DFT results

At the r2SCAN meta-GGA level, orthorhombic ordered BaSn1.5Ge0.5 (Pmm2) shows a plasma frequency ω_p of 3.88 eV, a √⟨v_F²⟩ of 6.80 ×10⁵ m/s, a ρ·λ of 23.0 ×10⁻¹⁶ Ω m², a lowest Drude plasma frequency of 3.01 eV, an ω_p,max of 4.29 eV and a resistivity × MFP along the best axis of 19.2 ×10⁻¹⁶ Ω m².

At the r2SCAN meta-GGA level, tetragonal La3AuGa2 (P4/mmm) shows a 450 nm reflectance of 57 %, a 550 nm reflectance of 65 %, a 633 nm reflectance of 60 % and a 650 nm reflectance of 62 %.

According to r2SCAN meta-GGA, orthorhombic Ba3Mg8Ag3 (Immm) has a real part of the dielectric constant at a wavelength of 633 nm of -13 and an imaginary part of the dielectric function at 633 nm of 9.6.

At the r2SCAN meta-GGA level, roterbärite (BiCuPdSe3) shows a Bi-site V_zz of -28.8 ×10²¹ V/m², an electric field gradient asymmetry η at the bismuth nucleus of 0.65, an abs(C_Q) for Bi of 294 MHz, a maximum bismuth nuclear quadrupole resonance (NQR) frequency of 47.2 MHz, a Cu-site V_zz of 2.46 ×10²¹ V/m² and an electric field gradient asymmetry η at the copper nucleus of 0.39.

At the r2SCAN meta-GGA level, tetragonal ScCoSi3 (I4mm) shows an unscreened Drude ħω_p of 4.05 eV, a minimum principal-axis bare plasma energy ħω_p,min of 3.44 eV, a lowest plasmon excitation energy of 18.22 eV, a plasmonic FOM (−Re ε/Im ε) at 633 nm of 0.02, a solar absorptance of an opaque sample of 41 % and a fraction of daylight transmitted by a 10-nm-thick film of 17 %.

At the r2SCAN meta-GGA level, tetragonal PdZn3 (I4/mmm) shows an average volume per atom of 13.9 Å³/atom.

At the r2SCAN meta-GGA level, Ca5Ga4 (C2/m) shows an elastic stiffness C11 of 51.6 GPa, an elastic stiffness C12 of 29.1 GPa, an elastic stiffness C13 of 23.4 GPa, an elastic stiffness C22 of 68.3 GPa, an elastic stiffness C23 of 22.9 GPa and an elastic stiffness C33 of 65.8 GPa.

According to r2SCAN meta-GGA, tetragonal ordered CaCu2As1.5P0.5 (P-4m2) has a reflectance trough wavelength of 600 nm and a dip reflectance of 30 %.

According to r2SCAN meta-GGA, monoclinic Sc4W2Si3C3 (C2/c) has a Sc 3d orbital occupancy per atom of 1.9, a normalized first moment of the occupied Sc 3d projected density of states about E_F of -2.72 eV, a W 5d orbital occupancy per atom of 4.9, a normalized first moment of the occupied W 5d projected density of states about E_F of -3.59 eV, a Si 3p orbital occupancy per atom of 2.9 and a normalized first moment of the occupied Si 3p projected density of states about E_F of -3.51 eV.

At the r2SCAN meta-GGA level, Zn8GaAl6 (P-3) shows a L* of 95, an a* of 0.00, a CIELAB yellow-blue coordinate b* of 0.00 and a C* of 0.00.

According to r2SCAN meta-GGA, monoclinic Hf4AlSi4 (C2/m) has a shear modulus of elasticity of 92.8 GPa, a Young's modulus of 232 GPa, a ν of 0.25, a D_calc of 9.40 g/cc, a bulk modulus of elasticity of 153 GPa and a universal anisotropy of 0.55.

At the r2SCAN meta-GGA level, Mn5Pd6Zn (Immm) shows a total magnetic moment per atom of 0.00 μB per atom.

According to r2SCAN meta-GGA, V2MnSi6 (C222) has a net magnetization of 0.10 T and a degree of spin polarisation at the Fermi energy of -83 %.

At the r2SCAN meta-GGA level, ScPdGa2 (Cmcm) shows a shortest Pd–Ga bond length of 2.56 Å and a shortest Sc–Pd bond length of 2.80 Å.

At the r2SCAN meta-GGA level, RbNa3WO5 (C2/m) shows a convex hull distance ΔE_hull of 0.0 meV/atom, a cohesive energy per atom of 4.77 eV/atom, a D_calc of 4.61 g/cc and a SOC-corrected formation energy of -2.151 eV/atom.

At the r2SCAN meta-GGA level, rhombohedral Sr2Be2SnO6 (R-3m) shows a Sr-site V_zz of 5.92 ×10²¹ V/m², an electric field gradient asymmetry η at the strontium nucleus of 0.00, an abs(C_Q) for Sr of 43.7 MHz, a maximum strontium nuclear quadrupole resonance (NQR) frequency of 7.28 MHz, a Be-site V_zz of 1.32 ×10²¹ V/m² and an electric field gradient asymmetry η at the beryllium nucleus of 0.00.